Simulation summary

GLLB-SC predicts that a two-dimensional crystal of MoO3-II (2-layer slab) has an electron band mass of 0.69 mₑ.